Q: What does DFT (PBE) give for GeSc2Se2Te2 [Imm2, #44] (uniaxially strained by -3.6% along [001])?
A: The longest Se bond length in the first coordination shell is 2.907 Å and the average lateral strain is 0.403 %.

Task: estimate the DFT-LDA result for ordered Cd0.5Zn0.5Se0.5Te0.5 [Pmm2, #25] (+2% (001) biaxial strain).
Answer: longest Se bond length in the first coordination shell 2.616 Å and out-of-plane strain ε⊥ for the (001) orientation -2.635 %

Task: estimate the DFT (PBE) result for Mg3Zn5SSe7 [Pm] (-1.5% biaxial strain in the (010) plane).
Answer: longest Se bond length in the first coordination shell 2.581 Å and out-of-plane strain ε⊥ for the (010) orientation 1.226 %

Q: What does DFT (PBEsol) give for ordered CdS0.25Se0.5Te0.25 [Pmm2, #25]?
A: The longest Se bond length in the first coordination shell is 2.646 Å.

Task: estimate the DFT (PBEsol) result for P2Se5 (diphosphorus pentaselenide) [Fdd2, #43].
Answer: longest Se bond length in the first coordination shell 2.355 Å

Q: What does rev-vdW-DF2 give for PbSe (lead(II) selenide) [Cmcm, #63]?
A: The longest Se bond length in the first coordination shell is 3.096 Å.

Task: estimate the r²SCAN+rVV10 result for Pb3SeO6 [Cmcm] (at 6 GPa).
Answer: longest Se bond length in the first coordination shell 1.637 Å and relative volume change -12.16 %

Q: What does DFT (PBE) give for Hf2SnSe6 [Immm, #71] (pressure: 2 GPa)?
A: The longest Se bond length in the first coordination shell is 3.076 Å and the relative volume change is -2.850 %.

Task: estimate the DFT (PBEsol) result for Cs2CuNbSe4 [Fddd] (at 1.5 GPa).
Answer: longest Se bond length in the first coordination shell 2.406 Å and relative volume change -7.417 %

Q: What does PBE+D3(BJ) give for ReSSe [P-1, #2] (+1% (001) biaxial strain)?
A: The longest Se bond length in the first coordination shell is 2.634 Å and the out-of-plane strain ε⊥ for the (001) orientation is -1.064 %.

Q: What does DFT (PBE) give for CdZnSSe [Pmm2] (-1% biaxial strain in the (010) plane)?
A: The longest Se bond length in the first coordination shell is 2.642 Å and the out-of-plane strain ε⊥ for the (010) orientation is 0.881 %.

Q: What does PBE+D3(BJ) give for ordered WSe1.5Te0.5 [Imm2, #44] (-1% (010) biaxial strain)?
A: The longest Se bond length in the first coordination shell is 2.542 Å and the out-of-plane strain ε⊥ for the (010) orientation is 0.447 %.